First-principles data

crystal & symmetry & system & functional & density of states within about 0.2 eV of the Fermi level [states/eV per atom] \\
\hline
RhRu & No. 187 & (11$\bar{2}$0) surface plane, slab thickness = 5.4 Å & DFT (PBEsol) & 1.823 \\